Computed values

Compound, Symmetry, Case, Functional, Remark, Result
monoclinic (P21/c) Hf0.5Zr0.5O2 with La on 12.5% of the cation sites and compensating vacancies on 3.12% of the O sites, -, "clamped to the polar phase's (001) plane at 0% biaxial strain, in its own lowest orientation, one quasi-random Hf14Zr14La4O62 cell", r²SCAN+rVV10, -, density 7.727 g/cm³; effective polar phonon frequency 323 cm-1
wurtzite Al0.83Sc0.17N with Ga on 16.7% of the cation sites, -, "stress-free, one quasi-random Al32Sc8Ga8N48 cell", r²SCAN+rVV10, -, density 3.820 g/cm³; effective polar phonon frequency (perpendicular to c) 622 cm-1; effective polar phonon frequency (along c) 544 cm-1
P21/c ZrO₂ with 12.5% of the cations replaced by Gd and 12.5% by Nb, -, "zero stress, one Zr₂₄Gd₄Nb₄O₆₄ special quasirandom structure (SQS)", r²SCAN+rVV10, -, density 6.186 g/cm³; effective polar phonon frequency 329 cm-1
solid C6H20N4Si (SMILES CN(C)N[Si](C)(C)NN(C)C), -, "molecular solid, space group: P1̄, formula units per primitive cell: 2", rev-vdW-DF2, -, density 1.099 g/cm³; lowest optical phonon wavenumber at Γ 29 cm-1
"P42/nmc-phase HfO₂ whose cation sites are 6.25% Gd and whose O sites are 1.56% vacant, the vacancies compensating the dopant", -, "epitaxially strained to the (001) plane of the polar phase at -2% biaxial strain, in its own lowest-energy orientation, single Hf₃₀Gd₂O₆₃ SQS", r²SCAN+rVV10, -, density 10.649 g/cm³; effective polar phonon frequency 213 cm-1
"P42/nmc-phase Hf₀.₅Zr₀.₅O₂ whose cation sites are 6.25% Ga and whose O sites are 1.56% vacant, the vacancies compensating the dopant", -, "zero stress, one Hf₁₅Zr₁₅Ga₂O₆₃ special quasirandom structure (SQS)", r²SCAN+rVV10, -, density 8.148 g/cm³; effective polar phonon frequency 185 cm-1
solid In(tBu)3, -, "molecular crystal, space group P21/c, 4 formula units per primitive cell", rev-vdW-DF2, -, density 1.377 g/cm³; lattice constant along the unique axis 9.263 Å
wurtzite ZnO with Mg on 16.7% of the cation sites, -, "(0001) film at 0% biaxial strain, one quasi-random Zn40Mg8O48 cell", r²SCAN+rVV10, -, density 5.284 g/cm³; effective polar phonon frequency (perpendicular to c) 423 cm-1; effective polar phonon frequency (along c) 395 cm-1
monoclinic (P21/c) HfO2 with Mg on 3.12% of the cation sites and compensating vacancies on 1.56% of the O sites, -, "clamped to the polar phase's (111) plane at -2% biaxial strain, in its own lowest orientation, one quasi-random Hf31MgO63 cell", r²SCAN+rVV10, the monoclinic phase is strongly distorted, density 9.997 g/cm³; effective polar phonon frequency 311 cm-1
"m-phase ZrO₂ (space group P21/c) with 12.5% Ge on the cation sublattice in a clustered, adjacent-site configuration", -, fully relaxed Zr₂₈Ge₄O₆₄ supercell, r²SCAN+rVV10, the monoclinic phase is strongly distorted, density 5.830 g/cm³; effective polar phonon frequency 338 cm-1
solid In(hfac)(Me)2, -, "molecular crystal, space group I41/a, 8 formula units per primitive cell, an ordered model of a disordered crystal", rev-vdW-DF2, "the volume may be wrong, to judge by measurements", density 2.180 g/cm³; lattice constant a 20.630 Å; lattice constant c 10.078 Å; lowest optical phonon wavenumber at Γ 13 cm-1
CuAl2, I4/mcm, "randomly placed interstitial N atoms, 6.2 per 100 lattice sites", DFT (PBEsol), -, density 4.48 g/cm³; volume change from the perfect crystal with as many sites (uncertain by 0.5 points or more) 2.6 %
Co, P6₃/mmc, "randomly located carbon interstitial defects (C_i), 12.0 per 100 host sites, ferromagnetic initial configuration", DFT (PBEsol), -, density 9.04 g/cm³; volume change from the perfect crystal with as many sites (uncertain by 0.5 points or more) 7.3 %
Mg-substituted polar orthorhombic ZrO₂ with Mg on 6.25% of cation sites and 3.12% of the O sites vacant to compensate it, -, "(001) film, +2% biaxial strain, one Zr₃₀Mg₂O₆₂ SQS", r²SCAN+rVV10, -, density 5.633 g/cm³; effective polar phonon frequency 261 cm-1
wurtzite-type GaN with gadolinium substituted on 8.33% of the cation sites, -, "(0001) film, +1% biaxial strain, one Ga₄₄Gd₄N₄₈ SQS", r²SCAN+rVV10, -, density 6.305 g/cm³; effective polar phonon frequency (perpendicular to c) 519 cm-1; effective polar phonon frequency (along c) 484 cm-1
wurtzite-type AlN with gallium substituted on 16.7% of the cation sites, -, "zero stress, one Al₄₀Ga₈N₄₈ special quasirandom structure (SQS)", r²SCAN+rVV10, -, density 3.794 g/cm³; effective polar phonon frequency (perpendicular to c) 657 cm-1; effective polar phonon frequency (along c) 609 cm-1
Al-substituted polar orthorhombic Hf₀.₅Zr₀.₅O₂ with Al on 6.25% of cation sites and 1.56% of the O sites vacant to compensate it, -, "(001) film, -3% biaxial strain, one Hf₁₅Zr₁₅Al₂O₆₃ SQS", r²SCAN+rVV10, -, density 8.322 g/cm³; effective polar phonon frequency 316 cm-1
tetragonal (P42/nmc) Hf0.5Zr0.5O2 with Tm on 18.8% of the cation sites and compensating vacancies on 4.69% of the O sites, -, "stress-free, one quasi-random Hf13Zr13Tm6O61 cell", r²SCAN+rVV10, nearer to cubic than to tetragonal, density 8.508 g/cm³; effective polar phonon frequency 237 cm-1
"P42/nmc-phase Hf₀.₅Zr₀.₅O₂ whose cation sites are 18.8% La and whose O sites are 4.69% vacant, the vacancies compensating the dopant", -, "zero stress, one Hf₁₃Zr₁₃La₆O₆₁ special quasirandom structure (SQS)", r²SCAN+rVV10, "the tetragonal cell is distorted, and is tetragonal only on average; nearer to cubic than to tetragonal", density 7.869 g/cm³; effective polar phonon frequency 251 cm-1
Al₃Zr, I4/mmm, "randomly located zirconium vacancy defects (V_Zr), Al3Zr-type structure, defects on 23% of Zr positions, 5.8 per 100 lattice sites overall", DFT (PBEsol), -, density 3.76 g/cm³; volume change from the perfect crystal with as many sites (uncertain by 0.5 points or more) -2.1 %
Ce-doped polar orthorhombic HfO₂ (Pca2₁) with Ce on 12.5% of cation sites, -, "(111) film, 0% biaxial strain, one Hf₂₈Ce₄O₆₄ SQS", r²SCAN+rVV10, -, density 9.994 g/cm³; effective polar phonon frequency 293 cm-1
amorphous WC, -, melt-quenched, DFT (PBEsol), some light atoms bonded to each other; a learned potential made the glass, density 14.4 g/cm³; volume change from the P-6m2 crystal with as many atoms (uncertain by 0.5 points or more) 9.6 %
tetragonal (P42/nmc) ZrO₂ doped with Nb on 12.5% of the cation sites and charge-compensating vacancies on 3.12% of the cation sites, -, "zero stress, one Zr₂₇Nb₄O₆₄ special quasirandom structure (SQS)", r²SCAN+rVV10, "the tetragonal cell is distorted, and is tetragonal only on average", density 5.967 g/cm³; effective polar phonon frequency 216 cm-1
P21/c Hf₀.₅Zr₀.₅O₂ with 3.12% of the cations replaced by In and 3.12% by Ta, -, "zero stress, one Hf₁₅Zr₁₅InTaO₆₄ special quasirandom structure (SQS)", r²SCAN+rVV10, -, density 8.051 g/cm³; effective polar phonon frequency 346 cm-1
solid Zn(C4H7O2)2 (C4H7O2 has SMILES CC(C)C(=O)[O-]), -, "chain structure, space group P21, 4 formula units per primitive cell", rev-vdW-DF2, "the volume may be wrong, to judge by measurements", density 1.548 g/cm³; lattice constant along the unique axis 12.711 Å
tetragonal (P42/nmc) ZrO2 with Y on 6.25% of the cation sites and Ta on 6.25% of the cation sites, -, "stress-free, one quasi-random Zr28Y2Ta2O64 cell", r²SCAN+rVV10, -, density 6.327 g/cm³; effective polar phonon frequency 211 cm-1
wurtzite GaN with Zn on 8.33% of the cation sites and Ti on 8.33% of the cation sites, -, "(0001) film at +2% biaxial strain, one quasi-random Ga40Zn4Ti4N48 cell", r²SCAN+rVV10, -, density 5.758 g/cm³; effective polar phonon frequency (perpendicular to c) 513 cm-1; effective polar phonon frequency (along c) 482 cm-1
"Y+Nb co-substituted HfO₂ with the tetragonal P42/nmc structure (cation-site fractions: 6.25% Y, 6.25% Nb)", -, "epitaxially strained to the (001) plane of the polar phase at -2% biaxial strain, in its own lowest-energy orientation, single Hf₂₈Y₂Nb₂O₆₄ SQS", r²SCAN+rVV10, "the tetragonal cell is distorted, and is tetragonal only on average", density 9.979 g/cm³; effective polar phonon frequency 228 cm-1
polar orthorhombic (Pca21) ZrO2, -, (111) film at -1% biaxial strain, r²SCAN+rVV10, -, density 6.108 g/cm³; effective polar phonon frequency 315 cm-1
Y-substituted polar orthorhombic Hf₀.₅Zr₀.₅O₂ with Y on 6.25% of cation sites and 1.56% of the O sites vacant to compensate it, -, "(001) film, +1% biaxial strain, one Hf₁₅Zr₁₅Y₂O₆₃ SQS", r²SCAN+rVV10, -, density 7.908 g/cm³; effective polar phonon frequency 293 cm-1
polar orthorhombic (Pca21) HfO₂ with Y on 3.12% of the cation sites and Ta on 3.12% of the cation sites, -, "zero stress, one Hf₃₀YTaO₆₄ special quasirandom structure (SQS)", r²SCAN+rVV10, -, density 10.390 g/cm³; effective polar phonon frequency 309 cm-1
solid C16H48O2Si8 (SMILES C[Si](C)(C)O[Si]1(C)[Si](C)(C)[Si](C)(C)[Si](C)(O[Si](C)(C)C)[Si](C)(C)[Si]1(C)C), -, "molecular crystal, space group P21/c, 2 formula units per primitive cell", rev-vdW-DF2, -, density 1.079 g/cm³; lattice constant along the unique axis 10.782 Å